Computed values

Formula  Space group  System  Method  Surface energy [J/m²]
In3GaP4  I-42m  (110) surface  r2SCAN+rVV10  0.88
As4Ba3Bi  Immm, orthorhombic  (012) facet  r2SCAN+rVV10  0.54
BaTl8  I4/mmm, tetragonal  (11-2) facet  r2SCAN+rVV10  0.55
La4Rh3  I-43d, cubic  (211) facet  r2SCAN+rVV10  1.10